DFT results

| Formula | Symmetry | Theory | Remark | Total magnetic moment per atom [μB per atom] |
|---|---|---|---|---|
| Rb$_2$TeSe$_4$ | C2/m, No. 12 | r²SCAN | - | 0.00 |
| Sr$_3$NiPtO$_6$ | R-3c, No. 167 | r²SCAN | - | 0.00 |
| Li2BeCl4 | Pnma | r²SCAN | - | 0.00 |
| Cd$_6$MnO$_8$ | Fm-3m, No. 225 | r²SCAN | - | 0.00 |
| Sc$_2$SnO | Pnma, No. 62 | r²SCAN | - | 0.09 |
| Hf3ZrN2 | Pm | r²SCAN | - | 0.00 |
| ScMoO$_4$ | P-1, No. 2 | r²SCAN | - | 0.00 |
| HgZn$_7$Ta$_8$O$_{28}$ | C2, No. 5 | r2SCANh | - | 0.00 |
| TiW$_{17}$Se$_{36}$ | P-6m2, No. 187 | r2SCAN+rVV10 | the magnetic order is undecided | 0.02 |
| Hf4PdCu | Cmmm | r²SCAN | - | 0.00 |
| Pd$_3$AuPb$_2$Bi$_2$ | Cm, No. 8 | r²SCAN | - | 0.00 |
| CoCr4Sn3(PO4)8 | Cm | r2SCAN+U | the magnetic order is undecided | 0.23 |